DFT results

Formula, Space group, System, Functional, Reduction limit against Li [V], Capacity for Li of the first step of reduction [mAh/g]
cesium lead lanthanum fluoride CsPb₄LaF₁₂, "C2/m, #12", metal: Li, r²SCAN, 2.51, 161
Ra3Ac4O9, R3, metal: Li, r²SCAN, 0.45, 31